* Mo₂ZrSe₅Te (P3m1, no. 156): r2SCAN+rVV10 formation energy -0.73 eV/atom
* MgK₂SiTeSe₃ (Cm, no. 8): HSE06 (remark: doubtful: it includes the strain energy of another functional's geometry) formation energy -1.05 eV/atom
* Ga₆IrTeSe (P6̄2m, no. 189): PBEsol formation energy -0.19 eV/atom
* RaSr₂Cd₆As₆ (P3̄1m, no. 162): SCAN (remark: doubtful: it includes the strain energy of another functional's geometry) formation energy -0.70 eV/atom
* Ge₅Si₈C (R3m, no. 160): SevenNet-0 (machine-learned potential) formation energy 0.16 eV/atom
* Sc4Ag2ZnAl (R-3m): optB86b-vdW (remark: doubtful: it includes the strain energy of another functional's geometry) formation energy -0.35 eV/atom
* LaNiSi (I4₁md, no. 109): SevenNet-0 (machine-learned potential) formation energy -0.74 eV/atom
* Fe₅Si₂Ge (I4/mmm, no. 139): r2SCAN (remark: doubtful: it includes the strain energy of another functional's geometry) formation energy -0.06 eV/atom
* IrAsO₄ (C2/c, no. 15): HSE06 (remark: doubtful: it includes the strain energy of another functional's geometry) formation energy -0.75 eV/atom
* Fe₅RhNi₂ (I4/mmm, no. 139): MACE-MPA-0 (machine-learned potential) formation energy 0.01 eV/atom
* Sc6SiC (P2/m): OFR2 (remark: doubtful: it includes the strain energy of another functional's geometry) formation energy -0.22 eV/atom
* V₂FeCo₃ (C2, no. 5): PBEsol formation energy -0.09 eV/atom
* Cu₂Sn₃ZnO₆ (P4mm, no. 99): r2SCAN+rVV10 formation energy -1.09 eV/atom
* Sc₂PtAl₄Si₂ (I4/mmm, no. 139): OFR2 (remark: doubtful: it includes the strain energy of another functional's geometry) formation energy -0.67 eV/atom
* Sr₂BiI (R3̄m, no. 166): HSE06 formation energy -1.43 eV/atom
* Ti4Rh4Bi3As (P-43m): HSE06 formation energy -0.82 eV/atom
* Be2Hg3SSe4 (R3m): r2SCAN formation energy -0.38 eV/atom
* Zr2VS4Se2 (Cm): rev-vdW-DF2 formation energy -1.32 eV/atom
* Ba₄AsO₆ (R3̄c, no. 167): MS-PBEl (remark: doubtful: it includes the strain energy of another functional's geometry) formation energy -2.18 eV/atom
* Zr₃TiSe₂Te₆ (P2/m, no. 10): PET-OMAD-S (machine-learned potential) (remark: doubtful: it includes the strain energy of another functional's geometry) formation energy -0.94 eV/atom
* BaAlInPo₄ (P4₂22, no. 93): PET-MAD-S 1.6 (machine-learned potential) formation energy -0.78 eV/atom
* Co₃BSn (Pm3̄m, no. 221): MACE-MPA-0 (machine-learned potential) formation energy -0.12 eV/atom
* InBAsSb (P4/mmm): optB88-vdW formation energy 0.75 eV/atom
* Ge₃S₂Te₄ (P3m1, no. 156): MS-PBEl (remark: doubtful: it includes the strain energy of another functional's geometry) formation energy 0.07 eV/atom
* HfTaSe₃Te (Pm, no. 6): rVV10 formation energy -0.84 eV/atom
* U₂RhIn₈ (P4/mmm, no. 123): LDA (remark: not the ground state; doubtful: it includes the strain energy of another functional's geometry) formation energy -0.09 eV/atom
* Mg₂CdZn₄O₇ (R3m, no. 160): r2SCAN formation energy -1.92 eV/atom
* In4AuSb5 (R-3m): r2SCAN+rVV10+SOC (remark: doubtful: it includes the strain energy of another functional's geometry) formation energy -0.06 eV/atom
* In₂TaNbO₈ (P2, no. 3): PBEsol formation energy -2.39 eV/atom
* CrPt₂Cu (P4/mmm, no. 123): BEEF-vdW formation energy -0.26 eV/atom
* W₄RuRhAl₆ (P3̄m1, no. 164): PBEsol formation energy -0.27 eV/atom
* In2Au2Sn (P3m1): HSE06 (remark: doubtful: it includes the strain energy of another functional's geometry) formation energy -0.03 eV/atom